1. CaZn(SO4)2 (space group C2/m): r2SCAN average Bader charge of Ca 1.70 e, average Bader charge of Zn 1.50 e, average Bader charge of S 4.10 e, average Bader charge of O -1.43 e
2. TiTaWAl (space group P4mm): r2SCAN E_f -0.2 eV/atom